With RPBE, we obtain for Si diffusion along the Ir Σ5(001) twist GB (fcc) (remark: the same calculation in r2SCAN missed its lab check) a [310] diffusion activation energy, migration plus any defect formation of 1.96 eV and a [-130] diffusion activation energy, migration plus any defect formation of 1.96 eV.
With DFT (PBEsol), we obtain for Zr diffusion in bulk hcp Ru (remark: the same calculation in r2SCAN missed its lab check) a total activation energy for diffusion of 5.02 eV.